Compound  Space group  Functional  Result  expt.
Ti7B4O3  Immm  r2SCAN meta-GGA  net spin moment 0.00 Bohr magnetons per atom  -
Ba3Nb32VO56  Pm  HSE06 hybrid DFT  calculated E_gap 0.74 eV  -
LiPtZn2  F-43m  r²SCAN+rVV10  net spin moment 0.00 Bohr magnetons per atom  -
NiPdAlGe2  P3m1  r2SCAN meta-GGA  atomic volume 15.4 Å³ per atom  -
Ba2CuScO3Te (001)  P4/nmm  r²SCAN+rVV10  IP 2.05 eV  -
MnCo2NiAl4  R-3m  r2SCAN meta-GGA  site magnetic moment (max.) 3.31 Bohr magnetons; magnetisation μ_0M 0.64 T; unsigned degree of spin polarisation at E_F 28 %; energy gain of the FM state over the most stable alternative spin configuration 28 meV per magnetic atom  -
Zr2TeI2  P63/mmc  rev-vdW-DF2  net spin moment 0.00 Bohr magnetons per atom  -
Cd2Sn7Te10  R3m  r2SCAN meta-GGA  heat of formation -0.30 eV/atom  -
ZnRhTe  P-3m1  r²SCAN+D4  shear modulus G 35 GPa; Young's modulus E 92 GPa  -
MgGeN2 (110)  I-42d  r2SCAN meta-GGA  IP 5.53 eV  -
Ge3As2Te6  R-3m  r²SCAN+rVV10  crystal density 6.32 g cm⁻³; decomposition energy ΔE_d (compound minus competing phases) 34 meV atom⁻¹; cohesive energy 3.04 eV/atom  density = 6.29 g/cm³ (trigonal, X-ray density)
NiMn3Mo2N6  R3m  r2SCAN meta-GGA  site magnetic moment (max.) 3.84 Bohr magnetons; magnetisation μ_0M 0.00 T  -
Ti2Al4C5 (0001)  R-3m  RPBE  RPBE-calculated hydrogen adsorption energy ΔE_H* -0.18 eV  -
BaLaBeO3F  C2/m  r²SCAN+rVV10  net spin moment 0.00 Bohr magnetons per atom  -
Y7Ni4Sb3Te6  P31m  r²SCAN+rVV10  crystal density 6.04 g cm⁻³; decomposition energy ΔE_d (compound minus competing phases) 35 meV atom⁻¹; cohesive energy 4.93 eV/atom  -
AlWO3(OH)3 (10-13)  P63  r²SCAN+rVV10  specific surface energy 0.87 J m⁻²  -